First-principles data

compound & symmetry & case & functional & remark & result \\
\hline
TiSi$_{2}$ & Cmcm & vacancy-mediated migration of iridium, on Ti's site, paired with a vacancy of Ti, axes a < c < b & r²SCAN & not checked against measurements & solute-vacancy binding energy (positive if they attract) 0.15 eV \\
α-Ge & - & Zn$_{i}$ center, at the measured lattice, charge +1, spin 1/2, about Td symmetry, nucleus: Ge with 4 Ge at 2.45 to 2.51 Å and 1 Zn at 2.87 Å, 2.87 Å from the atom with the most spin, mean of 6 alike & r²SCAN on HSE06 geometries & probably depends on the cell's size & net spin on the atom (in its Voronoi cell) 0.010 electrons \\